Simulation summary

When Pb2SnHfO6 in P4/mmm is calculated with PBE0@PBE, the calculated band-gap energy is 4.32 eV.
When Al3Ga3WO12 in R3 (at 3 GPa) is calculated with GGA-PBE, the calculated band-gap energy is 3.08 eV.
When Ge2SbGaS5 in P3m1 is calculated with GGA-PBEsol, the calculated band-gap energy is 0.24 eV.
When WMo3S5Se3 in Cm is calculated with r2SCAN+D3(BJ)-ATM, the calculated band-gap energy is 0.85 eV.
When HfZrO4 in P21/c is calculated with LAK, the calculated band-gap energy is 4.32 eV.
When CdI2-type HfSe2 is calculated with GW (G₀W₀@PBE), the calculated band-gap energy is 1.23 eV. In experiments on HfSe2 (P-3m1), the band gap is 1.1 eV.
When SrCa3Zn2N4 in Amm2 is calculated with GGA-PBEsol, the calculated band-gap energy is 0.69 eV.
We ran HSE on Ga2Al2AsSb3 in P-4m2 and found that its calculated band-gap energy is 1.15 eV.